ZnCu$_{2}$Ni$_{2}$Sc (Cmmm)
functional: DFT-PBEsol
volume: 13.3 Å³ per atom

Al$_{2}$SiB$_{2}$ (Pnma)
functional: DFT-r2SCAN
density: 2.77 g/cm³
energy above competing phases: 4 meV/atom
cohesive energy: 4.88 eV/atom